TiₓV₁₋ₓO₂ (x = 0.625) [Pbca, no. 61], randomly mixed alloy
functional: DFT-HSE06
calculated band gap: 2.44 eV

CuC₅N₂H₅I (121) [P1̄, no. 2], I-terminated, with H and 2 H beneath, from the bulk band edges
functional: DFT-HSE06
electron affinity: 4.13 eV